{"compound": "Si(100)(2×1) with H–Si–Si–H dimers after replacement of H by F to a coverage of 1.7 × 10¹⁴ atoms/cm²", "system": "recoil ejection of SiF from the surface, 8.683 eV center-of-mass recoil of SiF along the outward normal, with its Si atom 1.51 Å below the highest atom and 3 Si-Si bonds to the substrate, cell area 1.18 nm², T = 0 K, one trajectory", "method": "r2SCAN molecular dynamics", "magnetic moment within the SiF's atomic spheres (at 101.8 fs) [μB]": 0.00, "magnetic moment within the SiF's atomic spheres (at 128.8 fs) [μB]": 0.23}
{"compound": "Si3N4 (amorphous, with F and NH, rearranged)", "system": "recoil ejection of SiF from the surface, one run with SiF recoiling as a unit at an initial 16.52 eV along the outward normal, bound to the surface by 3 Si–N bonds, its Si starting 1.49 Å below the uppermost atom, 1.16 nm² supercell at 0 K", "method": "r2SCAN molecular dynamics", "remark": "a learned potential made the glass", "magnetic moment within the SiF's atomic spheres (at 6.61 fs) [μB]": 0.00, "magnetic moment within the SiF's atomic spheres (at 13.58 fs) [μB]": 0.00, "magnetic moment within the SiF's atomic spheres (at 22.93 fs) [μB]": 0.38, "magnetic moment within the SiF's atomic spheres (at 33.41 fs) [μB]": 0.04, "magnetic moment within the SiF's atomic spheres (at 46.91 fs) [μB]": 0.00, "magnetic moment within the SiF's atomic spheres (at 63.41 fs) [μB]": 0.01}